Computed values

GGA-PBEsol predicts that Cd substituting for Mn in Mn2FeGe [P4/mmm] (1 in 16) has a lattice parameter a of 3.654 Å, a c of 3.574 Å, an average of the 12 shortest interatomic distances from the doping site of 2.643 Å and a volumetric strain based on volume per atom of 2.601 %.